First-principles data

Calculations on KAg2CuCl6 (No. 1) with r2SCAN+rVV10 yield a Cu local moment of 0.56 μB.
With r²SCAN, we obtain for TiV6Cr2 (No. 12) a Ti local moment of 0.11 μB and a Cr local moment of -0.92 μB.